- GeSi2N4 (P21/m, no. 11), biaxially strained by -0.8% in the (001) plane: HSE06@PBE computed band gap Eg 4.95 eV
- ZrTaN2 (P3m1, no. 156): MACE-MPA-0 (machine-learned potential) (remark: doubtful: it relaxed to a cell whose proportions differ from the given one's by over 8%; without LO-TO splitting) highest optical phonon frequency at Γ 417 cm-1
- ScTlF4 (P4/mmm, no. 123): GGA-PBE cell volume per atom 18.6 Å³/atom
- Bi2ScAlO6 (P4/mmm): r²SCAN density 8.233 g cm⁻³, average nearest-neighbor distance 2.059 Å, a 5.474 Å, cell parameter along the c axis 3.944 Å, average distance from the Sc site to its 6 nearest neighbors 2.011 Å
- Cu2O (Pn-3m): GGA-PBE (remark: without LO-TO splitting) highest optical phonon frequency at Γ 609 cm-1 [experiment: highest zone-centre phonon = 79 meV (Γ4- (Γ15-) mode)]
- Sc2LaN3 (P-3m1, no. 164): GGA-PBE lowest optical phonon frequency at Γ (imaginary shown as negative) 82.08 cm-1
- Mo2SSe2Te (P3m1, no. 156): LDA ΔEf -0.68 eV atom⁻¹
- half-Heusler MnNiSb (F-43m): r²SCAN lowest optical phonon frequency at Γ (imaginary shown as negative) 181.1 cm-1
- W3NbSe8 (Pmm2, no. 25), uniaxial strain ε = -1% along [100]: optB88-vdW density of states within about 0.4 eV of the Fermi energy 0.261 states/eV per atom
- Pt4S3Se5 (P3m1, no. 156): GGA-PBE density of states within about 0.4 eV of the Fermi energy 0.205 states/eV per atom
- TiHfS4 (P-4m2, no. 115): MACE-MPA-0 (machine-learned potential) lowest optical phonon frequency at Γ (imaginary shown as negative) 25.10 cm-1
- V2S3Se, 2D form: HSEsol magnetic moment 0.33 μB/atom
- PtSnS2Se2 (P3m1, no. 156): optB88-vdW cell volume per atom 23.3 Å³/atom
- Ru2YP2 (I4/mmm, no. 139), uniaxial strain ε = +2% along [001]: PET-OMat-S (machine-learned potential) strain energy 3.730 meV atom⁻¹, uniaxial stress σ (positive in tension) 3.341 GPa
- WRbO3 (Pm-3m, no. 221): r²SCAN (remark: doubtful) density of states within about 0.2 eV of the Fermi energy 0.206 states/eV per atom
- Mn4CuFeO8 (F-43m, no. 216): MS2 (remark: not the ground state) magnetic moment 0.93 μB/atom
- Sn2Ag3Co3 (Pmm2, no. 25): PET-OMat-S (machine-learned potential) ΔEf 0.23 eV atom⁻¹
- MoPt2-type Ni2V, biaxially strained by -1% in the (100) plane: MS2 mean carrier speed at the Fermi energy 3.411 10⁵ m/s
- TiZrO4 (P21/m, no. 11), biaxially strained by +1.5% in the (100) plane: SevenNet-l3i5 (machine-learned potential) strain energy 4.185 meV atom⁻¹, ⟨σ∥⟩ (tension positive) 3.818 GPa
- SnHgK2I6 (P4/mmm, no. 123): MACE-MPA-0 (machine-learned potential) (remark: without LO-TO splitting) highest optical phonon frequency at Γ 94 cm-1
- Ti2La3N3O4 (I-4m2, no. 119), biaxially strained by -4.5% in the (001) plane: GGA-PBE effective mass of electrons 0.50 m_0
- RbCsH2 (P4/mmm, no. 123): GGA-PBEsol lowest optical phonon frequency at Γ (imaginary shown as negative) 29.46 cm-1, mean high-frequency relative permittivity 3.719, directionally averaged long-wavelength refractive index 1.928, optical birefringence (extraordinary minus ordinary) -0.010
- Ta2Ti2Si3Ge (Pmm2, no. 25), (001)-plane biaxial strain: +3.6%, cell clamped out of plane: GGA-PBE density of states within about 0.2 eV of the Fermi energy 0.573 states/eV per atom
- Zn2SeS (P-4m2, no. 115), biaxially strained by -1% in the (001) plane: PBE+D3(BJ) computed minimum direct band gap 1.646 eV